First-principles data

Q: What does r2SCAN with HSE06 band edges give for VPt on an O-terminated diamond(110) substrate (remark: this method failed its lab check)?
A: The electron barrier is 2.65 eV and the hole barrier is 2.65 eV.

Q: What does r2SCAN with HSE06 band edges give for Hf on Ge(001)?
A: The electron barrier is 0.35 eV and the hole barrier is 0.30 eV.
As measured, Hf on Ge has a Schottky barrier for electrons of 0.64 eV (300 K, n-type, highest reported value).

Q: What does r2SCAN+rVV10 with HSE06 band edges give for a PdCoO₂(0001) contact to FeSi₂(201) (remark: this method failed a lab check: a barrier's change between two metals on one substrate)?
A: The electron barrier is 1.18 eV and the hole barrier is 0.45 eV.

Q: What does r2SCAN+rVV10 with HSE06 band edges give for a W(110) coating on CdF₂(110)?
A: The electron barrier is -0.10 eV.

Q: What does r2SCAN+rVV10 with HSE06 band edges give for a TaNi₂(110) contact to CuBr(110) (remark: this method failed a lab check: a barrier's change between two metals on one substrate)?
A: The electron barrier is 1.34 eV and the hole barrier is 0.85 eV.

Task: estimate the r2SCAN+rVV10 with HSE06 band edges result for monolayer ZrS₂ on a MoSi₂(110) electrode (remark: this method failed a lab check: a barrier's change between two contacts, against spectra).
Answer: electron barrier 0.351 eV and hole barrier 1.635 eV

Q: What does r2SCAN with HSE06 band edges give for ZrAg on a Si(100) substrate (remark: this method failed its lab check)?
A: The electron barrier is 0.18 eV and the hole barrier is 0.94 eV.

Task: estimate the r2SCAN+rVV10 with HSE06 band edges result for an Ir(110) contact to InSbS₃(001) (remark: this method failed a lab check: a barrier's change between two metals on one substrate).
Answer: electron barrier 0.52 eV and hole barrier 1.63 eV

Q: What does r2SCAN+rVV10 with HSE06 band edges give for Sb(0001) on TiO2(101) (rutile structure)?
A: The electron barrier is 0.50 eV.

Task: estimate the r2SCAN+rVV10 with HSE06 band edges result for Fm-3m Co2FeSi(110) on P41212 SiO2(100) (remark: this method failed a lab check: a barrier's change between two metals on one substrate).
Answer: electron barrier 3.55 eV and hole barrier 4.00 eV

Q: What does r2SCAN+rVV10 with HSE06 band edges give for P63/mmc Ti2AlN(0001) on P31c Si3N4(10-10) (remark: this method failed a lab check: a barrier's change between two metals on one substrate)?
A: The electron barrier is 3.43 eV and the hole barrier is 2.72 eV.

Task: estimate the r2SCAN+rVV10 with HSE06 band edges result for a NbP(101) contact to InGaAs₂(100) [zincblende (110)] (remark: this method failed a lab check: a barrier's change between two metals on one substrate).
Answer: electron barrier 0.06 eV and hole barrier 0.50 eV

Q: What does r2SCAN+rVV10 with HSE06 band edges give for a Co₂Al₉(101) contact to NdCuS₂(001) (remark: this method failed a lab check: a barrier's change between two metals on one substrate; 4f levels left out)?
A: The electron barrier is 0.81 eV and the hole barrier is 1.26 eV.

Q: What does r2SCAN with HSE06 band edges give for MoRh₃ on a Ge(100) substrate (remark: this method failed its lab check)?
A: The electron barrier is 0.65 eV and the hole barrier is 0.01 eV.

Task: estimate the r2SCAN+rVV10 with HSE06 band edges result for P-31m Ta2N(0001) on I41/amd ThSiO4(110) (remark: this method failed a lab check: a barrier's change between two metals on one substrate).
Answer: electron barrier 1.97 eV and hole barrier 4.83 eV

Q: What does r2SCAN+rVV10 with HSE06 band edges give for a NbRu(101) contact to KMgF₃(100) (remark: this method failed a lab check: a barrier's change between two metals on one substrate)?
A: The electron barrier is 3.47 eV and the hole barrier is 6.33 eV.